EAM (force field) run on MgAl (R3̄m) finished: cell volume per atom = 19.2 Å³/atom
PBE run on ZrTiSi₂, (100) slab, approximately 8 Å thick, indexed in the ordered unit cell, with Hf on the outermost Ti sites finished: average distance from each atom to its closest neighbor = 2.528 Å, out-of-plane distance between the outermost atoms = 5.794 Å, minimum distance d_min from a substitution site to any atom in the rest of the slab = 2.609 Å
vdW-DF-cx run on MgZnO2 (P3m1), neutral O vacancy (site 8 of 8), 48-atom cell, from the pure elements (remark: doubtful: it includes the strain energy of another functional's geometry) finished: E_form = 4.34 eV
PBE run on SbPbAsO₆ (P312), (112̄0) face, 7.8 Å slab finished: electron affinity (EA) = 4.75 eV
MACE-MPA-0 (machine-learned potential) run on PdNi5 (P2/m), (001) surface, 6.1 Å film finished: surface energy = 2.33 J/m2
PBE run on Pd₂HgCoO₄ (C2/m), (100) face, 5.9 Å slab finished: calculated electronic band gap = 0.00 eV
PBEsol run on CuPt-type Ga₂AsSb, neutral V_Ga (next to 3 As and 1 Sb), 28-site supercell, all Δμ = 0 relative to the elemental phases (remark: doubtful: it includes the strain energy of another functional's geometry) finished: E_form = 2.77 eV
LDA run on TiTaSi2 (Immm), (100) surface, 7.1 Å film (remark: doubtful) finished: average DOS within approximately ±0.2 eV of the Fermi level = 0.694 states/eV per atom